DFT results

With rev-vdW-DF2//r2SCAN+rVV10, we obtain for the reaction O-SiH2(SiH3)* + O3 → O-SiH(SiH3)(OOOH)* (oxidant's insertion; following O-H* + Si3H8 → O-SiH2(SiH3)* + SiH4; the grafted Si is bonded to one O of the surface) on low-cristobalite SiO2(101) with 4.9 single silanol groups per square nanometre (1.63 nm² surface cell) (remark: not checked against measurements; one determinant describes ozone poorly) an activation barrier (from the adsorbed state) of 0.14 eV, a transition-state energy (relative to the separated reactants) of -0.18 eV, a reverse barrier of 3.19 eV and an overall barrier (largest rise from any state to a later one) of 0.14 eV.